Calculated properties

Task: estimate the rVV10 result for the neutral point defect v$_{S}$ (site 2 of 5) in triclinic TiSn$_{3}$S$_{5}$Se$_{3}$ (P1, no. 1) (relative to the pure elements, supercell of 24 atoms).
Answer: formation energy 1.1 eV

Q: What does r²SCAN+rVV10 give for the neutral point defect v$_{P}$ (next to 6 Ir and 3 Mg) in trigonal MgIrP (P31m, no. 157) (supercell size: 27 atoms)?
A: The density of states within about 0.4 eV of the Fermi level is 0.236 states/eV per atom.

Task: estimate the DFT (r2SCAN) result for tetragonal ZnAlGaSiAs$_{4}$ (I-4, no. 82).
Answer: hole mass (harmonic mean over directions) 0.220 m_e, shear modulus (Hill average) 47.25 GPa, Young's modulus (Hill average) 117.3 GPa, energy of mixing from ZnGa2SiAs4 and ZnAl2SiAs4 in the I-42m structure 1.125 meV/atom, Poisson's ratio (Hill average) 0.241 and longitudinal speed of sound in a polycrystal 5.491 km/s

Q: What does hybrid DFT (HSE06) give for vanadium substituting for molybdenum in orthorhombic CaMo$_{2}$O$_{4}$ (Imma, no. 74) (substitution level 1/8) (remark: doubtful)?
A: The calculated widest gap near the Fermi level is 1.721 eV and the calculated gap between filled and empty levels is 1.721 eV.

Q: What does DFT (r2SCAN) give for the anti-CdCl2-type diyttrium carbide (11-20) surface (5.3 Å thick film)?
A: The mean distance to the nearest neighbour is 2.310 Å, the distance between the film's outermost nuclei is 3.607 Å and the shortest distance between two atoms is 2.272 Å.

Task: estimate the r²SCAN+D3(BJ) result for the (10-10) surface of MgZn2O3 (P-3m1) (5.2 Å film).
Answer: electron affinity 4.8 eV

Q: What does DFT (r2SCAN) give for a neutral In vacancy (site 1 of 2) in In3GaTe4 (Cmmm) (32-atom cell)?
A: The density of states within about 0.4 eV of the Fermi level is 0.365 states/eV per atom.

Q: What does PET-OMat-S (machine-learned potential) give for monoclinic CuAu$_{3}$Ag$_{2}$Zn$_{8}$ (Pm, no. 6)?
A: The elastic Debye temperature is 185.7 K.

Task: estimate the LDA+U result for triclinic copper(II) tantalate (P-1, no. 2) (remark: not the ground state; doubtful).
Answer: electron effective mass 2.20 m_e

Q: What does r²SCAN+rVV10+SOC give for the orthorhombic AuAg (001) surface (Pmma, no. 51) (15.0 Å thick film)?
A: The work function is 5.1 eV.

Task: estimate the HSE06+D3(BJ) result for the neutral point defect v$_{Hf}$ (next to 3 S, 1 Se and 2 Te) in monoclinic Hf$_{4}$S$_{5}$Se$_{2}$Te (Cm, no. 8) (supercell size: 24 atoms) (remark: doubtful: the average over energy may be far from the value at the Fermi level itself, and can even change the other way).
Answer: density of states within about 0.4 eV of the Fermi level 0.004 states/eV per atom

Q: What does DFT (r2SCAN) give for the (110) surface of MgY2Sc (P4/mmm) (9.9 Å film)?
A: The density of states within about 0.2 eV of the Fermi level is 1.554 states/eV per atom.

Measurements on undoped CuInSe2 (chalcopyrite, I-42d) find a band gap of 1.02 eV (approximate).
Q: What does hybrid DFT (HSE06) give for the point defect Cl$_{Se}$ in chalcopyrite copper indium diselenide (substitution level 1/16)?
A: The calculated widest gap near the Fermi level is 0.621 eV and the calculated gap between filled and empty levels is 0.000 eV.

Task: estimate the hybrid DFT (HSE06) result for a neutral K vacancy in Rb2KNbO4 (I-42m) (40-atom cell, from the pure elements) (remark: doubtful: it includes the strain energy of another functional's geometry).
Answer: formation energy 4.6 eV

Task: estimate the DFT (PBEsol) result for the trigonal Cs$_{2}$LiIrBr$_{6}$ (11-20) surface (P-3m1, no. 164) (11.2 Å thick film).
Answer: surface energy 0.2 J/m2

Q: What does BEEF-vdW give for a thin (11-20)-oriented layer of Ba$_{3}$Au (approximately 14 Å thick, with Pd on the outermost Au sites)?
A: The calculated band gap is 0.0 eV.

Task: estimate the DFT (PBEsol) result for a thin (110)-oriented layer of Ti$_{3}$Te$_{4}$ (approximately 7 Å thick, with Se on the outermost Te sites).
Answer: calculated band gap 0.0 eV

Task: estimate the MS-B86bl result for a neutral Nb interstitial in NbAgIn2 (P4/mmm) (32-atom cell, from the pure elements) (remark: doubtful: it includes the strain energy of another functional's geometry).
Answer: formation energy 4.5 eV

Q: What does AM05 give for the neutral point defect Ti$_{Ni}$ in hexagonal TiNi$_{2}$Al (P6$_{3}$/mmc, no. 194) (relative to the pure elements, supercell of 32 atoms) (remark: doubtful: it includes the strain energy of another functional's geometry)?
A: The formation energy is 2.0 eV.

Task: estimate the vdW-DF-cx result for a neutral Ge-on-Si antisite (site 1 of 6) in GeSi5 (C2) (48-atom cell, Ge-rich) (remark: doubtful: it includes the strain energy of another functional's geometry).
Answer: formation energy 0.1 eV

Task: estimate the hybrid DFT (HSE06) result for triclinic Y$_{3}$CuSnSeS$_{6}$ (P1, no. 1) (closely spaced dopants).
Answer: calculated widest gap near the Fermi level 2.533 eV, calculated gap between filled and empty levels 2.533 eV and interaction energy of the pair (negative for attraction) -0.147 eV

Task: estimate the r²SCAN+D4+SOC result for the fluorite-type radium fluoride (110) surface (4.5 Å thick film).
Answer: electron affinity 0.7 eV

Task: estimate the DFT (PBEsol) result for rhombohedral VIn$_{3}$O$_{6}$ (R3, no. 146).
Answer: calculated band gap 0.0 eV

Task: estimate the HISS result for hexagonal RuSn$_{5}$Pb$_{3}$ (P-62m, no. 189) (remark: doubtful: the cell and its end members may not have kept one structure).
Answer: energy of mixing from RuSn8 and RuPb8 in the P-62m structure -16.85 meV/atom